Computed values

scalar-relativistic r²SCAN gives an isolated neutral Ru–Pb atom pair (lowest electronic state obtained, classical binary collision, repulsive part of the potential only, energy in the centre-of-mass frame) (remark: not checked against measurements) a momentum-transfer cross section (at 100 eV) of 5.69 Å², a momentum-transfer cross section (at 300 eV) of 3.70 Å², a momentum-transfer cross section (at 1000 eV) of 2.12 Å² and a momentum-transfer cross section (at 3000 eV) of 1.19 Å². scalar-relativistic PBE0 predicts that an isolated neutral Ga–Bi atom pair (lowest electronic state obtained, classical binary collision, repulsive part of the potential only, energy in the centre-of-mass frame) (remark: not checked against measurements) has a momentum-transfer cross section (at 100 eV) of 4.85 Å², a momentum-transfer cross section (at 300 eV) of 3.17 Å², a momentum-transfer cross section (at 1000 eV) of 1.82 Å² and a momentum-transfer cross section (at 3000 eV) of 1.00 Å². scalar-relativistic r²SCAN predicts that an isolated neutral F–Ge atom pair (lowest electronic state obtained, classical binary collision, repulsive part of the potential only, energy in the centre-of-mass frame) (remark: not checked against measurements) has a momentum-transfer cross section (at 100 eV) of 2.53 Å², a momentum-transfer cross section (at 300 eV) of 1.51 Å², a momentum-transfer cross section (at 1000 eV) of 0.710 Å² and a momentum-transfer cross section (at 3000 eV) of 0.322 Å². scalar-relativistic r²SCAN predicts that an isolated neutral As–Hg atom pair (lowest electronic state obtained, classical binary collision, repulsive part of the potential only, energy in the centre-of-mass frame) (remark: not checked against measurements) has a momentum-transfer cross section (at 100 eV) of 4.89 Å², a momentum-transfer cross section (at 300 eV) of 3.21 Å², a momentum-transfer cross section (at 1000 eV) of 1.83 Å² and a momentum-transfer cross section (at 3000 eV) of 1.01 Å². scalar-relativistic LDA gives an isolated pair of neutral Cu and Kr atoms (lowest electronic state found, classical scattering by the repulsive part of the potential, by centre-of-mass energy) (remark: not checked against measurements) a momentum-transfer cross section (at 100 eV) of 3.75 Å², a momentum-transfer cross section (at 300 eV) of 2.36 Å², a momentum-transfer cross section (at 1000 eV) of 1.34 Å² and a momentum-transfer cross section (at 3000 eV) of 0.691 Å². scalar-relativistic r²SCAN gives an isolated neutral Rb–Pt atom pair (lowest electronic state obtained, classical binary collision, repulsive part of the potential only, energy in the centre-of-mass frame) (remark: not checked against measurements) a momentum-transfer cross section (at 100 eV) of 4.99 Å², a momentum-transfer cross section (at 300 eV) of 3.30 Å², a momentum-transfer cross section (at 1000 eV) of 1.91 Å² and a momentum-transfer cross section (at 3000 eV) of 1.05 Å². scalar-relativistic PBE0 gives an isolated neutral Cr–Re atom pair (lowest electronic state obtained, classical binary collision, repulsive part of the potential only, energy in the centre-of-mass frame) (remark: not checked against measurements) a momentum-transfer cross section (at 100 eV) of 3.83 Å², a momentum-transfer cross section (at 300 eV) of 2.57 Å², a momentum-transfer cross section (at 1000 eV) of 1.52 Å² and a momentum-transfer cross section (at 3000 eV) of 0.835 Å². scalar-relativistic LDA predicts that an isolated neutral Al–Se atom pair (lowest electronic state obtained, classical binary collision, repulsive part of the potential only, energy in the centre-of-mass frame) (remark: not checked against measurements; the basis may hold a barely bound electron too tightly) has a momentum-transfer cross section (at 1000 eV) of 0.946 Å² and a momentum-transfer cross section (at 3000 eV) of 0.434 Å². scalar-relativistic r²SCAN gives an isolated pair of neutral Cs atoms (lowest electronic state found, classical scattering by the repulsive part of the potential, by centre-of-mass energy) (remark: not checked against measurements) a momentum-transfer cross section (at 100 eV) of 7.18 Å², a momentum-transfer cross section (at 300 eV) of 4.23 Å², a momentum-transfer cross section (at 1000 eV) of 2.22 Å² and a momentum-transfer cross section (at 3000 eV) of 1.16 Å². scalar-relativistic PBE0 predicts that an isolated pair of neutral Mo and Hf atoms (lowest electronic state found, classical scattering by the repulsive part of the potential, by centre-of-mass energy) (remark: not checked against measurements) has a momentum-transfer cross section (at 100 eV) of 4.64 Å², a momentum-transfer cross section (at 300 eV) of 3.14 Å², a momentum-transfer cross section (at 1000 eV) of 1.86 Å² and a momentum-transfer cross section (at 3000 eV) of 1.05 Å². scalar-relativistic ωB97M-V gives an isolated neutral Ag–Hg atom pair (lowest electronic state obtained, classical binary collision, repulsive part of the potential only, energy in the centre-of-mass frame) (remark: not checked against measurements) a momentum-transfer cross section (at 100 eV) of 5.79 Å², a momentum-transfer cross section (at 300 eV) of 3.75 Å², a momentum-transfer cross section (at 1000 eV) of 2.15 Å² and a momentum-transfer cross section (at 3000 eV) of 1.21 Å². scalar-relativistic MP2 predicts that an isolated pair of neutral C and Na atoms (lowest electronic state found, classical scattering by the repulsive part of the potential, by centre-of-mass energy) (remark: not checked against measurements) has a momentum-transfer cross section (at 100 eV) of 1.52 Å², a momentum-transfer cross section (at 300 eV) of 0.775 Å², a momentum-transfer cross section (at 1000 eV) of 0.314 Å² and a momentum-transfer cross section (at 3000 eV) of 0.106 Å². scalar-relativistic r²SCAN predicts that an isolated neutral Ir–Bi atom pair (lowest electronic state obtained, classical binary collision, repulsive part of the potential only, energy in the centre-of-mass frame) (remark: not checked against measurements) has a momentum-transfer cross section (at 100 eV) of 6.11 Å², a momentum-transfer cross section (at 300 eV) of 4.09 Å², a momentum-transfer cross section (at 1000 eV) of 2.41 Å² and a momentum-transfer cross section (at 3000 eV) of 1.39 Å². scalar-relativistic PBE0 gives an isolated neutral Cr–Ta atom pair (lowest electronic state obtained, classical binary collision, repulsive part of the potential only, energy in the centre-of-mass frame) (remark: not checked against measurements) a momentum-transfer cross section (at 100 eV) of 3.79 Å², a momentum-transfer cross section (at 300 eV) of 2.53 Å², a momentum-transfer cross section (at 1000 eV) of 1.49 Å² and a momentum-transfer cross section (at 3000 eV) of 0.816 Å². scalar-relativistic MP2 predicts that an isolated pair of neutral He and Rb atoms (lowest electronic state found, classical scattering by the repulsive part of the potential, by centre-of-mass energy) (remark: not checked against measurements) has a momentum-transfer cross section (at 100 eV) of 1.69 Å², a momentum-transfer cross section (at 300 eV) of 0.793 Å², a momentum-transfer cross section (at 1000 eV) of 0.288 Å² and a momentum-transfer cross section (at 3000 eV) of 0.0998 Å². scalar-relativistic r²SCAN predicts that an isolated neutral Sc–Zn atom pair (lowest electronic state obtained, classical binary collision, repulsive part of the potential only, energy in the centre-of-mass frame) (remark: not checked against measurements) has a momentum-transfer cross section (at 100 eV) of 3.44 Å², a momentum-transfer cross section (at 300 eV) of 2.02 Å², a momentum-transfer cross section (at 1000 eV) of 1.04 Å² and a momentum-transfer cross section (at 3000 eV) of 0.532 Å².